molybdenum mononitride (10-10) (P63mc) on NaErS2(10-14) (R-3m) by r²SCAN+rVV10 (remark: this method failed a lab check: work of separation) → work of separation 1.05 J/m²
barium titanate (010) (Amm2) on hafnium oxide (110) (Fm-3m) by r²SCAN+rVV10 → work of separation 1.99 J/m², shortest distance across 1.93 Å, interface dipole -0.111 eV
zinc selenide (110) (F-43m) on potassium selenide (110) (Fm-3m) by r²SCAN+rVV10 → work of separation 0.554 J/m², shortest distance across 2.48 Å, interface dipole 2.35 eV
Fm-3m K2S(110) on R-3c Cr2O3(01-12) by r²SCAN+rVV10 → work of separation 0.702 J/m², shortest distance across 2.46 Å, interface dipole -1.55 eV
Fm-3m PbTe(100) on Pbam Ca2SnO4(010) by r²SCAN+rVV10 → work of separation 0.769 J/m², shortest distance across 2.35 Å, interface dipole 1.94 eV
gallium(III) selenide (010) (Cc) on YNiSb(110) (F-43m) by r²SCAN+rVV10 → work of separation 1.35 J/m², shortest distance across 2.21 Å, interface dipole 0.902 eV
potassium cuprate(III) (010) (Cmcm) on sodium bromide (100) (Fm-3m) by r²SCAN+rVV10 → work of separation 0.171 J/m², shortest distance across 3.21 Å, interface dipole -0.548 eV
Pnma Cr3C2(001) on P63/mmc Mg(10-11), fit 3 by r²SCAN+rVV10 → work of separation 2.53 J/m², shortest distance across 2.45 Å, contact potential 0.925 eV